{"formula": "the reaction Si3H8* → SiH3SiH2SiH2* + H* on Si-terminated NbSi2(10-12) precovered with 3.9 N(CH3)2 per nm²", "case": "1.53 nm² cell", "xc": "r2SCAN+rVV10//rev-vdW-DF2", "remark": "the same calculation in rev-vdW-DF2 missed its lab check on clean surfaces' barriers; the surface itself rearranges; the layer rearranges into a higher form than its reference, and a lower one may exist; it binds differently on the clean surface; the top lies below the separated reactants or products", "difference in gas-referenced transition-state energy between the covered and clean surfaces (covered − clean) [eV]": 1.03}
{"formula": "non-crystalline In–Ga–Zn oxide with [In]:[Ga]:[Zn] = 1:4:1", "case": "O atom (bonded to 2 Ga and 1 Zn; 3.24 Å from the defect) at an O vacancy holding one H (charge -1; as H on metal; the missing O was bonded to 3 Ga; nearest metals Ga at 1.6 Å, Ga at 1.7 Å, Ga at 2.1 Å, Ga at 3.4 Å and Ga at 3.5 Å)", "xc": "LAK on r2SCAN geometries", "remark": "such values missed their lab check; a learned potential made the glass; metals trap two of the electrons, and in HSE06 such forms are almost never as stable as charge +1; the sign means little, as η is near 1", "electric quadrupole coupling constant C_Q of the O-17 nucleus [MHz]": 4.95}
{"formula": "non-crystalline In–Ga–Zn oxide with [In]:[Ga]:[Zn] = 2:3:1", "case": "O atom (bonded to 2 In and 1 Ga; 3.28 Å from the defect) at interstitial H (charge -1; as a hydroxyl; nearest metals Zn at 2.3 Å, Ga at 2.5 Å, In at 2.7 Å, In at 3.0 Å and Ga at 3.1 Å)", "xc": "DFT-r2SCAN", "remark": "not checked against measurements; a learned potential made the glass; it may ionize in a larger cell; metals trap two of the electrons, and in HSE06 such forms are almost never as stable as charge +1; includes a lasting rearrangement of the glass; without the cell's charged background, about 0.2 eV higher per unit of positive charge; with the core hole its sign may differ", "O 1s BE shift (initial state only) vs. mean O BE of the defect-free film [eV]": -0.10, "initial-state oxygen 1s core-electron binding energy minus that of the same atom without the defect [eV]": 0.12}
{"formula": "cubic gallium phosphide", "case": "Cu_Ga defect, charge -1, spin 1/2, about C1 symmetry, nucleus: P with 1 Cu at 2.29 Å and 3 Ga at 2.32 to 2.35 Å, 2.29 Å from the atom with the most spin", "xc": "DD-PBE0 on HSE06 geometries", "remark": "the isotropic part lacks core polarization", "A_iso(³¹P) [MHz]": 35.2, "³¹P dipolar HFC A_dip (A∥ = A_iso + 2A_dip) [MHz]": 20.4}
{"formula": "bare Mo(110)", "case": "band of the bend of CH bonded to two C and two Mo (mixed with the C-C stretch of CH bonded to two C and Mo; the highest in wavenumber of 7 such; one mode per cell) at the reacting site before the step C5H5* → C5H4* + H* (earlier: Cp is adsorbed alone), 1.1 nm² cell", "xc": "r2SCAN+rVV10", "remark": "not checked against measurements", "IIR per cell (E ⊥ surface) [km/mol]": 0.0}
{"formula": "cubic BN (F-43m) containing 5.3×10²¹ cm⁻³ substitutional Si on B sites (6.25% site fraction)", "case": "periodically repeated neutral dopants, lattice constants fixed at the undoped r2SCAN values, no SOC", "xc": "DFT-r2SCAN", "remark": "the same calculation in HSE06 missed its lab check", "calculated doped-minus-undoped band gap difference using the host-like band edges [eV]": -0.305}
{"formula": "Si(SiH3)2F-H + OH⁻ + N(CH3)4⁺ (aq), Si-H bond cleavage (Si cluster)", "case": "3 additional explicit water molecules, 1 M preassociated etchant, associative pathway", "xc": "ωB97M-V/C-PCM//B3LYP-D4", "remark": "this method missed its lab check", "Gibbs free energy barrier at 25 °C (largest rise from the reactants or any preceding minimum) [kJ mol⁻¹]": 43.4, "decadic logarithm of the Eyring–Polanyi rate per bond in s⁻¹ at 25 °C with the pre-formed etchant complex at 1 mol dm⁻³": 5.2}
{"formula": "cubic scandia", "sg": "No. 206", "case": "Ru_Sc defect, at the 8a Wyckoff position with 6 O nearest neighbours, average distance 2.12 Å", "xc": "DFT-r2SCAN", "nearest-neighbor Ru-O distance (charge state -1) [Å]": 2.17, "off-center displacement of Ru (charge state -1) [Å]": 0.00, "nearest-neighbor Ru-O distance (charge state -4) [Å]": 2.04, "off-center displacement of Ru (charge state -4) [Å]": 1.19}
{"formula": "tungstenite (tungsten disulfide)", "sg": "No. 194", "case": "Cl_S defect, spin state with total moment 0 μB for defect charge +1 and 1 μB for defect charge 0", "xc": "r2SCAN + one-dimensional multiphonon theory with HSE06 coupling", "remark": "from an extrapolated curve; near or past the s-wave limit, so it only shows fast capture; such values missed their lab check badly, and real capture can be far faster", "electron capture cross-section σn at 300 K via direct multiphonon emission, defect charge q = +1 before capture [cm²]": 1.8e-13}
{"formula": "gas-phase reaction between Nb(CH3O)5 and NH2 yielding Nb(CH3O)4(HCHO) and NH3 by abstraction", "xc": "PBE0-D3(BJ)//ωB97X-D3(BJ)", "remark": "the same calculation in ωB97M-V missed its lab check on activation energies", "298 K activation enthalpy for the doublet channel measured from the separated-reactant asymptote [kJ mol⁻¹]": -32.0}
{"formula": "monoclinic HfO2", "sg": "P21/c", "case": "Ti on Hf's site next to Zr on Hf's site, charge -1, spin 1/2, about C1 symmetry, nucleus: Ti with 7 O at 2.03 to 2.32 Å, part of the defect and with the most spin", "xc": "PBEsol on HSE06 geometries", "remark": "not checked against measurements", "CQ(⁴⁷Ti) [MHz]": 56.0}
{"formula": "(0001)-oriented α-Al2O3 with a bare surface", "case": "band of the symmetric Si-C stretch of CH3 bonded to Si (one mode per cell) at the reacting site after the step SiMe2(NMe2)2 → SiMe2(NMe2)* + NMe2*, 1.4 nm² per periodic cell", "xc": "DFT-PBEsol", "remark": "such values missed their lab check in r2SCAN+rVV10; other bonds also changed, which the equation doesn't show; the product may have lower forms", "harm. freq. [cm^-1]": 691}
{"formula": "gas-phase ion-pair formation e⁻ + RhCp(vtms)(CO) → RhCp(CO)⁻ + SiMe3(vinyl)⁺ + e⁻", "case": "vtms: vinyltrimethylsilane", "xc": "B2GP-PLYP-D3(BJ)//ωB97X-D3(BJ)", "remark": "not checked against measurements", "thermodynamic threshold (T = 0 K) [eV]": 9.84}
{"formula": "splitting of Ni(CH2CHCH2)(CH2CHCH)* into Ni(CH2CHCH2)* and CH2CHCH* on the Ni2Al3(10-11) surface with aluminum as the outermost layer", "xc": "rev-vdW-DF2", "remark": "this method missed its lab check; the saddle has no imaginary mode on a rigid slab; the barrier may be far too high, as the path may not begin at the reactant's lowest pose", "forward barrier Ea,fwd, referenced to the adsorbed reactant [eV]": 0.43}
{"formula": "clean p(2×2)-reconstructed Ge(100) surface with asymmetric (buckled) dimers after uptake of 6.3 S atoms/nm²", "case": "1.28 nm² slab cell", "xc": "r2SCAN+rVV10", "remark": "a rebuilt layer, which a real surface needn't reach", "nbb,broken per simulation cell": 6}
{"formula": "Ge4Se3S", "sg": "P-1", "case": "Sr on Ge's site, an ordered alloy, on the 2i site with 1 S + 2 Se neighbours at a mean 2.53 Å", "xc": "r2SCAN+rVV10", "nearest-neighbor Sr-S distance (charge state 0) [Å]": 2.98, "off-center displacement of Sr (charge state 0) [Å]": 0.57}
{"formula": "4H-SiC", "sg": "P63mc", "case": "C on Si's site next to Cl on C's site, on the hexagonal site of C and the quasi-cubic site of Si, net spin 1 μB at charge +2 and 0 μB at charge +1, in a metastable form at charge +2", "xc": "r2SCAN + one-dimensional multiphonon theory with HSE06 coupling", "remark": "such values missed their lab check badly, and real capture can be far faster", "σp (direct multiphonon, 300 K, q = +1) [cm²]": 3e-21}
{"formula": "reaction Zr(MeCp)2* + H* → Zr(MeCp)* + MeCpH* on Si-terminated ZrSi2(021) (axes c < a < b)", "case": "MeCpH: 1-methylcyclopentadiene", "xc": "RPBE//rev-vdW-DF2", "remark": "the saddle is only one stage's, and another may be higher; DFT didn't follow the whole path", "activation energy relative to the separately adsorbed reactants [eV]": 1.91}
{"formula": "α-cristobalite SiO2(101) with 2.4 OSiMe3 and 2.4 OH per nm²", "case": "C atom (in a molecule with no bond to the surface; bonded to 3 H and C; one of 3 alike) of intact adsorbed tBuCOOH, coverage 0.61 per nm²", "xc": "r2SCAN on r2SCAN+rVV10 geometries", "remark": "one of several forms of this termination; at best metastable, as a reacted form is lower", "ground-state Bader charge of C [e]": 0.02, "Bader charge on core-ionised C, counting the hole's positive charge [e]": -1.09, "number of electrons gained by the adsorbate on core-hole formation from Bader analysis, which overestimates the charge transfer": 0.07, "range of initial-state C 1s core-level shifts among like atoms (max − min) [eV]": 0.24}
{"formula": "non-crystalline In-Ga oxide of metal composition In:Ga = 1:1", "case": "Ga atom (with a share of the trapped electrons; neighbours O at 1.89, 1.91, 2.06 and 2.08 Å; nearest metal In at 2.75 Å; 1.75 Å from the defect) at an O vacancy (charge 0; the missing O was bonded to 1 In and 2 Ga; nearest metals In at 1.5 Å, Ga at 1.8 Å, Ga at 2.5 Å, Ga at 3.0 Å and Ga at 3.6 Å)", "xc": "DFT-r2SCAN", "remark": "a learned potential made the glass", "sphere-projected s population difference for the same atom (defective minus defect-free)": 0.09}
{"formula": "reaction NiO(iPr-dad)* → Ni(iPr-dad)* + O* on Ni(111)", "case": "iPr-dad: 1,4-diisopropyl-1,4-diazabutadiene", "xc": "r2SCAN+rVV10//rev-vdW-DF2", "remark": "this method puts whole depositions too far uphill; its magnetic state may differ from rev-vdW-DF2's", "reaction energy with each species adsorbed separately [eV]": 0.41}
{"formula": "amorphous Si3N4 with surface NH2 (4.3 nm⁻²) and NH (4.3 nm⁻²)", "case": "band of the antisymmetric deformation of CH3 bonded to N (12 modes per cell) at the reacting site after the step N-H* + Hf(NMe2)4 → N-Hf(NMe2)3* + HNMe2, 1.2 nm² per periodic cell", "xc": "r2SCAN+rVV10", "remark": "such values missed their lab check in r2SCAN+rVV10; one small patch, and a learned potential made the glass; the product may have lower forms", "harmonic vibrational frequency of the band's lowest mode [cm^-1]": 1452, "harmonic vibrational frequency of the band's highest mode [cm^-1]": 1507, "band position in the harmonic approximation with the electric vector perpendicular to the surface [cm^-1]": 1484, "ν̃_harm for in-plane polarised light [cm^-1]": 1471}
{"formula": "non-crystalline Ga-Zn oxide of metal composition Ga:Zn = 1:5", "case": "Zn atom (bonded to 3 O and 1 H; to 4 O without the defect; 1.79 Å from the defect) at an O vacancy holding one H (charge +1; as H on metal; the missing O was bonded to 5 Zn; nearest metals Zn at 1.9 Å, Zn at 2.3 Å, Zn at 2.3 Å, Zn at 2.4 Å and Zn at 2.7 Å)", "xc": "DFT-r2SCAN", "remark": "not checked against measurements; a learned potential made the glass; without the cell's charged background, about 0.2 eV higher per unit of positive charge; with the core hole its sign may differ", "Zn 1s BE shift (initial state only) vs. mean Zn BE of the defect-free film [eV]": 0.46, "initial-state zinc 1s core-electron binding energy minus that of the same atom without the defect [eV]": -0.07}
{"formula": "reaction Sc(cyclo[CCHCHCHCH])(Me-amd)(Cp)* → Sc(Me-amd)(Cp)* + cyclo[CCHCHCHCH]* on Sc/Si-terminated ScSi(010) (axes c < a < b)", "case": "Me-amd: N,N'-dimethylacetamidinate", "xc": "harmonic transition-state theory on optB88-vdW//rev-vdW-DF2", "remark": "the same calculation in rev-vdW-DF2 missed its lab check on barriers; the saddle is mainly another motion than the bond's breaking", "log10 of the reverse rate constant in s⁻¹ at 300 °C, per site at unit coverages": 9.8}
{"formula": "InGaZnO4 (IGZO)", "sg": "No. 10", "case": "Os_Ga defect, Ga and Zn ordered in rows, charge 0, spin 3/2, about Cs symmetry, nucleus: In with 6 O at 2.14 to 2.24 Å, 3.63 Å from the atom with the most spin, mean of 2 alike", "xc": "DFT-HSE06", "indium-115 quadrupole coupling constant eQV_zz/h [MHz]": 167, "ηQ": 0.70, "atomic spin population (Voronoi partitioning) [electrons]": 0.003, "atomic s spin population ρs (PAW sphere) [electrons]": 0.002, "p-orbital spin population in the atom's PAW sphere [electrons]": 0.002, "Nd↑ − Nd↓ in the atom's PAW sphere [electrons]": 0.001}
{"formula": "first transition state in the aqueous oxidation of the Si-H bond of SiH(GeH3)2-H (a cluster model of SiGe) by H2O2 with HF", "case": "3 further explicit waters, etchant at 1 mol/L, its parts already together, multistep oxidation; at this point: Si-O forms and H transfer", "xc": "B3LYP-D4/C-PCM", "interatomic distance r(Si-H) for the bond to the departing group [Å]": 1.496, "imaginary frequency (absolute value) [cm^-1]": 206, "forming Si–O bond distance [Å]": 1.911, "angle θ between the incipient bond and the bond to the leaving group (LG) [°]": 81}
{"formula": "amorphous TeO2", "case": "reaction Te-O + NH3 → Te-NH2 + H-O of one molecule with one Te-O bond, at one 1.84 Å bond picked for a low transition state, with the attacked Te bonded to 4 O, and the leaving O to 1 Te", "xc": "rev-vdW-DF2 on r2SCAN+rVV10 geometries", "remark": "barely checked against measurements; a learned potential made the glass; probably about 0.2 eV too low, to judge by coupled cluster on molecules; the attacked bond doesn't fully break", "saddle-point energy (isolated molecule + pristine glass taken as zero) [eV]": 1.04, "ΔE‡ relative to the molecule's lowest minimum beside the bond [eV]": 0.74}
{"formula": "cubic gallium arsenide", "case": "Pd_Ga defect, net charge -1, S = 1 spin state, roughly trigonal (C_3v)", "xc": "PBEsol on HSE06 geometries", "remark": "the ground state is unsure; sensitive to the k-mesh", "sum of As atomic spin populations [electrons]": 1.11, "sum of Ga atomic spin populations [electrons]": 0.33, "sum of Pd atomic spin populations [electrons]": 0.56}
{"formula": "interstitial O near the interface of Al2O3 on GaN(0001)", "case": "3.8 Å into the amorphous Al2O3 from interface 1, the Ga face, (0001), of GaN against Al2O3, bonded to 2 Al + 1 Ga at charge 0, bonded to 2 Al + 1 Ga at charge -2", "xc": "DFT-HSE06", "remark": "one site in one model; a metastable level; includes a wider rearrangement of the stack; the defect moves or rebonds away from this site; this method missed its lab check; includes rebonding", "ET,vert(-1→-2) − EV(GaN) [eV]": 3.20, "energy gained by relaxing the defect in charge state -2 from the geometry of charge state -1 [eV]": 2.63, "total mass-weighted displacement, -1/-2 [amu^½ Å]": 8.4}
{"formula": "O-site Cl dopant in amorphous InGaZnO (In/Ga/Zn = 1/3/6)", "case": "nearest neighbors of the original O atom: Ga (1.85 Å), Zn (1.96 Å), Zn (2.05 Å), In (2.63 Å)", "xc": "DFT-r2SCAN", "remark": "a learned potential made the glass; not checked against measurements; one site in one model", "Fermi level, counted upwards from the conduction band minimum, at which the ion takes two electrons and parts into a neutral O vacancy and a distant ion (charge +1) [eV]": 0.64}
{"formula": "Al3Sc (scandium trialuminide)", "sg": "No. 221", "case": "L1₂ structure, superimposed hydrostatic pressure of 8 GPa, [100] tension, other stresses relaxed, stress and strain relative to the pressurized cell", "xc": "DFT-PBEsol", "remark": "past the first instability in r2SCAN", "σ_true at 17.5% tensile strain [GPa]": 21.4, "σ_true at 20% tensile strain [GPa]": 22.7, "σ_true at 22.5% tensile strain [GPa]": 23.9, "σ_true at 25% tensile strain [GPa]": 24.8, "σ_true at 27.5% tensile strain [GPa]": 25.3, "σ_true at 30% tensile strain [GPa]": 25.5}
{"formula": "cleavage of the Si–O bond by aqueous OH⁻ in the Si(OH)F2-OSiH3 cluster model of SiO2", "case": "1 extra explicit H2O, 1 M etchant, associative mechanism", "xc": "PBE0-D3(BJ)/SMD//B3LYP-D4", "remark": "this method missed its lab check; with so few waters the barrier may be far off", "Gibbs free energy barrier at 25 °C (largest rise from the reactants or any preceding minimum) [kJ mol⁻¹]": 59.0, "common logarithm of the transition-state theory (TST) rate per bond per second in 1 molar etchant at 25 °C": 2.5}